| Crystal | Case | Method | Remark | ¹⁷O C_Q [MHz] | Quadrupolar asymmetry parameter η_Q |
|---|---|---|---|---|---|
| low-density non-crystalline InGaZnO4 (mass density 5.24 g/cm³) | O atom (bonded to 1 In, 1 Ga and 1 Zn at 1.82 to 2.14 Å), defect-free, quenched sample 6 | r²SCAN | such values missed their lab check; a learned potential made the glass | 5.27 | 0.25 |